Computed values

N on Si's site with added H near the interface of nitrided SiO2 on 4H-SiC(11-20), interface 1, 2.3 Å inside the 4H-SiC / TASK (remark: one site in one model; a metastable level in HSE06; the passivant doesn't stay bonded at the defect; includes a wider rearrangement of the stack; its depth differs with its charge; the same calculation in HSE06 missed its lab check) / thermodynamic charge-state transition energy (+2/+1) measured from the valence band top of 4H-SiC: 1.06 eV / thermodynamic charge-state transition energy (+1/0) measured from the valence band top of 4H-SiC: 0.25 eV